With DFT-r2SCAN, we obtain for BaRh2SnP in I4mm, No. 107 a plasma frequency of 3.39 eV, a rms Fermi velocity of 4.89 ×10⁵ m/s, a resistivity times mean free path of 22.8 ×10⁻¹⁶ Ω m², a lowest plasma frequency of 2.52 eV, a highest plasma frequency of 3.75 eV and a resistivity times mean free path along best axis of 19.4 ×10⁻¹⁶ Ω m². Calculations on Cu2ZnInS4 in I-42m, No. 121 with DFT-r2SCAN yield a plasma frequency of 2.75 eV, a rms Fermi velocity of 3.24 ×10⁵ m/s, a resistivity times mean free path of 22.7 ×10⁻¹⁶ Ω m², a lowest plasma frequency of 2.48 eV, a highest plasma frequency of 2.87 eV and a resistivity times mean free path along best axis of 21.5 ×10⁻¹⁶ Ω m².